DFT results

Si-I, Cl_{i} center, charge 0, spin 1/2, about C2 symmetry, nucleus: Si with 4 Si at 2.35 to 2.36 Å, 4.46 Å from the atom with the most spin, mean of 2 alike; HSE06 (remark: the cell is far too small for this state; sensitive to the k-mesh; rough, as it's sensitive to the k-mesh; the isotropic part lacks core polarization); principal ²⁹Si hyperfine value (smallest in size) -13.7 MHz; principal ²⁹Si hyperfine value (middle in size) -13.9 MHz; principal ²⁹Si hyperfine value (largest in size) -14.8 MHz
threefold-coordinated Si atom with one dangling bond and three O neighbours, near the interface between SiO2 and Si0.75Ge0.25(110) strained to the Si lattice, 4.3 Å into the amorphous SiO2 from interface 2, total charge 0, reaction: Si-H + NH3 → Si-NH2 + H2; r2SCAN (remark: one path at one site in one model; an end point may not be fully relaxed; may include a change elsewhere in the stack; more than one step, with one saddle converged; not checked against measurements); energy of the transition state relative to the neutral passivated site alone and NH3 in the gas 1.52 eV